PBEsol run on Hf3Si3N8 (C2) finished: average electron effective mass = 0.63 m_e
PBEsol run on ordered Mg0.5Zn0.5Se (R3m), (10-10) plane strained biaxially by +0.8% finished: average electron effective mass = 0.13 m_e